Computed values

gaseous GaCl2(NiPr2), name: dichloro(diisopropylamido)gallium by PBE0-D3(BJ)//ωB97X-D3(BJ) (remark: not checked against measurements; the ion is at best metastable) → adiabatic ionisation energy 7.70 eV
gaseous MoCl4(NiPr2), name: tetrachloro(diisopropylamido)molybdenum by ωB97M-V//ωB97X-D3(BJ) (remark: not checked against measurements) → adiabatic ionisation energy 8.32 eV
gaseous GaMe2(py), name: dimethyl(pyridine)gallium by ωB97M-V//ωB97X-D3(BJ) (remark: not checked against measurements) → adiabatic ionisation energy 4.72 eV
gaseous GeCl3(NiPr2), name: trichloro(diisopropylamino)germane by PBE0-D3(BJ)//ωB97X-D3(BJ) (remark: not checked against measurements; the ion is at best metastable) → adiabatic ionisation energy 7.93 eV
gaseous MnEt(CO)5, name: pentacarbonyl(ethyl)manganese by B2GP-PLYP-D3(BJ)//ωB97X-D3(BJ) (remark: not checked against measurements; the double hybrid and the other functionals disagree; spin-contaminated) → adiabatic ionisation energy 8.87 eV
gaseous SnCl2(NMe2), name: dichloro(dimethylamido)tin by B2GP-PLYP-D3(BJ)//ωB97X-D3(BJ) (remark: not checked against measurements; the ion is at best metastable) → adiabatic ionisation energy 7.94 eV